When an isolated Ar⁰–Cu⁰ atom pair (lowest electronic state found, relative to the separate atoms) is calculated with scalar-relativistic r²SCAN (remark: not checked against measurements), the interaction energy (1.1 Å apart) is 44.83 eV, the interaction energy (1.2 Å apart) is 28.84 eV, the interaction energy (1.3 Å apart) is 18.34 eV, the interaction energy (1.4 Å apart) is 11.53 eV, the interaction energy (1.5 Å apart) is 7.170 eV and the interaction energy (1.6 Å apart) is 4.428 eV.